Si5C4Ge (space group Cm) by PET-OMAD-S (machine-learned potential) -> compression modulus 173 GPa
monoclinic HfZrTaNbGe2 (space group No. 15) by SevenNet-l3i5 (machine-learned potential) -> compression modulus 145 GPa
orthorhombic La2ZnHg5Si2 (space group No. 38) by GGA-PBEsol -> compression modulus 79 GPa
monoclinic SrCdH2O2F2 (space group No. 6) by SevenNet-0 (machine-learned potential) -> compression modulus 59 GPa